Within r²SCAN, the neutral B vacancy (site 12 of 12) in GaB6As in C2, monoclinic (simulation box of 32 atoms) is found to have a density of states within about 0.4 eV of the Fermi level of 0.094 states/eV per atom. S-site N (next to 3 Nb) in NbWS2Se2 in P3m1, trigonal (1 in every 8 substituted) was studied in vdW-DF-C09, where its density of states within about 0.4 eV of the Fermi level equals 0.359 states/eV per atom. Y-site Sc in YCI in C2/m, monoclinic (with 25% scandium) was studied in r2SCAN+D3(BJ), where its density of states within about 0.4 eV of the Fermi level equals 0.256 states/eV per atom. lanthanum iridium silicide (LaIrSi3) in I4mm, tetragonal was studied in PBE, where its density of states within about 0.4 eV of the Fermi level equals 0.324 states/eV per atom. bcc elemental iron in Im-3m, cubic was studied in WC, where its density of states within about 0.4 eV of the Fermi level equals 0.943 states/eV per atom, its spin polarisation near the Fermi level equals 34.82 % and its largest spin moment on one atom equals 2.088 μB. In experiments on Fe (Im-3m), the ordered moment is 2.2 μB (for Fe, polarized neutron diffraction). NiAs-type AuSn was studied in LAK (remark: doubtful), where its density of states within about 0.4 eV of the Fermi level equals 0.284 states/eV per atom. The neutral Co vacancy (12-fold site) in tau-Zr2Co21B6 (simulation box of 29 atoms) was studied in PBE, where its density of states within about 0.4 eV of the Fermi level equals 1.010 states/eV per atom, its spin polarisation near the Fermi level equals -48.48 %, its net spin moment of the cell equals 18.66 μB and its largest spin moment on one atom equals 1.286 μB. Ti-site Pb in Ti2HfCN2 in I4/mmm, tetragonal (1 in every 10 substituted) was studied in PW91, where its density of states within about 0.4 eV of the Fermi level equals 0.362 states/eV per atom. Within r²SCAN, a neutral S vacancy (10-fold site) in AgTaS3 in Cmcm (30-atom cell) is found to have a density of states within about 0.4 eV of the Fermi level of 0.231 states/eV per atom. SnPb2CGe2 in P3m1 was studied in r²SCAN, where its density of states within about 0.4 eV of the Fermi level equals 0.227 states/eV per atom. the Li-Zr-Rh-Bi compound Li2ZrRh4Bi in R-3m, rhombohedral was studied in PBE, where its density of states within about 0.4 eV of the Fermi level equals 0.338 states/eV per atom. Pt-site Pd in Ir-Pt compound Ir7Pt in Cmmm, orthorhombic (1 in every 4 substituted) was studied in r²SCAN, where its density of states within about 0.4 eV of the Fermi level equals 0.993 states/eV per atom. Within PBE, the neutral Nb vacancy in niobium tungsten sulfide (NbWS4) in P-6m2, hexagonal (simulation box of 24 atoms) is found to have a density of states within about 0.4 eV of the Fermi level of 0.277 states/eV per atom. SrGa2 (strontium digallide) in P6/mmm, hexagonal was studied in r²SCAN, where its density of states within about 0.4 eV of the Fermi level equals 0.377 states/eV per atom. Within PBEsol, N-site C (next to 6 Zr) in hafnium zirconium nitride (HfZr5N6) in C2/m, monoclinic (with 16.7% carbon) is found to have a density of states within about 0.4 eV of the Fermi level of 0.294 states/eV per atom. Bi substituting for Te (site 3 of 3) in MoTaSTe3 in P3m1 (16.7% Bi) was studied in r2SCAN+rVV10 (remark: doubtful), where its density of states within about 0.4 eV of the Fermi level equals 0.588 states/eV per atom.